Computed values

At the DD-RSH-CAM level, the As interstitial in AlInP₂ (space group P4̄m2) (remark: a lower state may be missing; a further charge may be stable; this method missed its lab check) shows a minimum stable charge state of -1 e.